| crystal | symmetry | case | theory | result |
|---|---|---|---|---|
| Li3PSe4 | I-42m, #121 | - | HSE | ΔHf -0.9 eV per atom |
| β-Sr2SiO4 | P21/c | Ge substituting for O (site 3 of 4), 1 in 16 | MACE-MPA-0 (machine-learned potential) | energy of substitution 8.3 eV |
| Hf5TaFe4 | P4/mmm, #123 | - | r²SCAN | volume per atom 16 Å^3/atom |
| SrIrO4 | C2/c | - | GGA-PBEsol | ΔHf -1.5 eV per atom |